Formula, Theory, Remark, Fluorine-silicon distance in the activated complex (bond being broken) [Å], Modulus of the imaginary harmonic frequency of the transition structure on a rigid slab [cm⁻¹], net Bader charge of the adsorbate at the transition state [e], Zero-point energy correction to the forward activation energy [eV]
surface decomposition of SiF2* to SiF* + F* on the Si termination of CoSi2(111), rev-vdW-DF2, -, 2.41, 117, -0.52, -0.03
the reaction SiF4* → SiF3* + F* on Mo/Si-terminated tetragonal MoSi2(110), rev-vdW-DF2, DFT didn't follow the whole path, 2.31, 156, -0.95, -0.06